Task: estimate the M06 result for trigonal CaSr2O3 in P-3m1, trigonal ((0001)-plane biaxial strain: +0.5%).
Answer: theoretical band gap 5.57 eV